KNaLa2Ag(BO3)3 (Ima2) was studied in r2SCANh, where its calculated energy gap equals 3.70 eV.

Ca5Pd2As (I4/mcm) was studied in DFT (r2SCAN), where its bulk modulus B equals 43 GPa.

Within DFT-PBEsol, YFe11Si (P4/nmm) is found to have a ΔEf of -0.12 eV/atom.

Li2Mo3Se4 (P1) was studied in hybrid DFT (HSE06), where its calculated energy gap equals 2.03 eV.

CaCoSi2 (R-3m) was studied in DFT (r2SCAN), where its magnetization M equals 0.21 μ_B/atom.

Within DFT (r2SCAN), NbV3Re4 (104) (I4/mmm) is found to have a surface energy γ of 3.54 J/m².

MnFe2Co3 (P4/mmm) was studied in DFT (r2SCAN), where its ΔEf equals -0.23 eV/atom.

Within DFT (r2SCAN), Co5Pt4 (411) (I4/mmm) is found to have a surface energy γ of 2.00 J/m².

The (01-12) surface of Y4Cu2Te3 (P-3m1) was studied in DFT (r2SCAN), where its workfunction equals 3.14 eV.

Rb2CaSiO4 (I-4) was studied in hybrid DFT (HSE06), where its atomic volume equals 18.0 A^3/atom.

YBe2 (P6/mmm) (face: (0 0 1)) was studied in a learned potential, on slabs that it relaxed and DFT didn't, where its Wulff-averaged surface energy from slabs optimized by a machine learning interatomic potential without DFT relaxation equals 1.30 J/m², its Wulff area fraction of the main facet family from slabs relaxed with a machine-learning potential but not with DFT equals 96 %, its flatness of the equilibrium crystal shape from slabs relaxed with a machine-learning potential rather than DFT equals 1.26, its equilibrium morphology elongation (slabs optimised with an ML potential, not with DFT) equals 1, its Wulff shape sphericity (MLIP-relaxed slabs, no DFT relaxation) equals 0.88 and its A({001})/A_total in the Wulff construction (slabs relaxed by MLIP only, not DFT) equals 1 %.

KRu2P2 (I4/mmm) (face: (0 0 1)) was studied in DFT (r2SCAN), where its area-weighted mean surface energy from the Wulff construction equals 0.82 J/m², its dominant facet family's share of the equilibrium crystal shape (ECS) area equals 51 %, its flatness of the equilibrium crystal shape equals 3.39, its elongation of the Wulff shape equals 1, its sphericity (Wulff construction) equals 0.75 and its E_f of a 5 nm nanoparticle equals -0.573 eV/atom.

Ni5Pt3 (Immm) was studied in DFT (r2SCAN), where its ΔEf equals -0.10 eV/atom.

Sc3GaO6 (P2_1/m) was studied in r2SCAN+rVV10, where its atomic volume equals 11.5 A^3/atom.

MgCoPt2 (P4/mmm) was studied in DFT (r2SCAN), where its bulk modulus B equals 170 GPa.

Zr3O3N2 (110) (Cmcm) was studied in DFT (r2SCAN), where its surface energy γ equals 1.10 J/m².

Within DFT (r2SCAN), Ca2Sc8N9 (0001) (R-3m) is found to have a surface energy γ of 0.72 J/m².

Y7In3O2 (Cmmm) was studied in DFT (r2SCAN), where its calculated energy gap equals 0.00 eV.

Cs7Zn12InSe16 (P1) was studied in r2SCAN+rVV10, where its bulk modulus B equals 27 GPa.

Within DFT (r2SCAN), ZrTaRu2 (211) (P4/mmm) is found to have a workfunction of 3.91 eV.

La2Os (011) (Pnma) was studied in DFT (r2SCAN), where its surface energy γ equals 0.81 J/m².

Mg2HgTe3 (110) (Cmc2_1) was studied in r2SCAN+rVV10, where its surface energy γ equals 0.33 J/m².

Hf6Pb4B3 (R-3m) was studied in DFT (r2SCAN), where its atomic volume equals 20.1 A^3/atom.

Within hybrid DFT (HSE06), AgGeBr3·H2O (Cc) is found to have a calculated minimum vertical gap between the valence and conduction bands of 4.49 eV and a ρ of 2.97 g/cm^3.

Within DFT (r2SCAN), SnB3O6 (R3) is found to have a calculated energy gap of 4.88 eV.

Si3As2H6 (I213) was studied in a fit to the RPA's screening (on r2SCAN's bands), where its screening parameter μ equals 1.01 Å⁻¹.

Within DFT (r2SCAN), Be3GePN5 (110) (Pna2_1) is found to have a surface energy γ of 1.91 J/m².

Within DFT (r2SCAN), Zr6Pd16In7 (Fm-3m) is found to have a magnetization M of 0.00 μ_B/atom.

Ba3SnO (11-21) (P6_3/mmc) was studied in r2SCAN+rVV10, where its workfunction equals 2.34 eV.

Within DFT (r2SCAN), SrSnF6 (R-3) is found to have a bulk modulus B of 51 GPa.

Within DFT (r2SCAN), LiSrGaAl2N4 (P-1) is found to have a ρ of 4.31 g/cm^3, a formation energy with respect to competing phases of 4 meV atom⁻¹ and an atomisation energy per atom of 4.76 eV/atom.

Within hybrid DFT (HSE06), CdZnBe2O4 (Pc) is found to have a calculated energy gap of 3.70 eV.